Calculated properties

1. triclinic Ge4Se3S (space group P-1, No. 2): r2SCAN+SOC (remark: The undoped crystal's own electrons and holes change the coefficient by 10 μV/K or more up to 10¹⁸ per cm³ at 900 K, and the second set's often at heavier doping and lower temperature too. Those values hang on the gap, and on giving electrons and holes the same relaxation time. r2SCAN usually makes a gap too narrow. HSE06 gives these bands a gap of 1.43 eV) intrinsic S(600 K) along the σ_max axis -686 μV/K, intrinsic S(900 K) along the σ_max axis -475 μV/K, thermopower S at 600 K (undoped, direction of second-highest electrical conductivity) -413 μV/K, thermopower S at 900 K (undoped, direction of second-highest electrical conductivity) -329 μV/K, 600 K undoped thermopower along the axis of third-highest σ -205 μV/K, 900 K undoped thermopower along the axis of third-highest σ -80 μV/K
2. orthorhombic CsSmGeS4 (space group P2_12_12_1, No. 19): r2SCAN+rVV10 and r2SCAN (remark: signs depend on the cell's orientation) piezoelectric constant d14 0.5 pC/N, piezoelectric constant d25 -2.9 pC/N, piezoelectric constant d36 2.7 pC/N
3. Sr3Al2As4 (space group C2/c): r2SCAN+rVV10 F_vib including zero-point energy at 50 K 30 meV per atom, F_vib including zero-point energy at 100 K 26 meV per atom, F_vib including zero-point energy at 200 K 5 meV per atom, F_vib including zero-point energy at 298 K -26 meV per atom, F_vib including zero-point energy at 600 K -165 meV per atom, F_vib including zero-point energy at 1000 K -408 meV per atom
4. zinc-blende cadmium(II) oxide, conduction-band electrons: r2SCAN+SOC (remark: The undoped crystal's own electrons and holes change the coefficient by 10 μV/K or more up to 10¹⁸ per cm³ at 300 K, up to 10¹⁹ at 600 K and up to 10¹⁹ at 900 K, and the second set's often at heavier doping and lower temperature too. Those values hang on the gap, and on giving electrons and holes the same relaxation time. r2SCAN usually makes a gap too narrow. HSE06 gives these bands a gap of 0.97 eV) maximum S²σ/τ at 300 K 0.73 ×10¹⁰ W/(m K² s), maximum S²σ/τ at 600 K 2.6 ×10¹⁰ W/(m K² s), maximum S²σ/τ at 900 K 5.5 ×10¹⁰ W/(m K² s)